{"compound": "amorphous oxide with a metal composition of In:Ga:Zn = 2:1:2", "system": "In atom (bonded to 6 O; 2.87 Å from the defect) at interstitial H (charge +1; as a hydroxyl; nearest metals In at 2.5 Å, In at 2.7 Å, In at 2.8 Å, Zn at 2.8 Å and In at 2.9 Å)", "method": "LAK on r2SCAN geometries", "remark": "such values missed their lab check, which had only other elements; a learned potential made the glass; includes a lasting rearrangement of the glass", "QCC C_Q for In-115 [MHz]": 173}
{"compound": "amorphous InGaZnO4 (cooled at 270 K/ps)", "system": "In atom (bonded to 4 O; to 5 O without the defect; 2.55 Å from the defect) at an O vacancy (charge 0; the missing O was bonded to 1 In and 2 Zn; nearest metals Zn at 1.7 Å, Zn at 1.7 Å, In at 2.5 Å, Ga at 3.6 Å and Zn at 3.6 Å)", "method": "HSE06 on r2SCAN geometries", "remark": "such values missed their lab check, which had only other elements; a learned potential made the glass", "QCC C_Q for In-115 [MHz]": -341}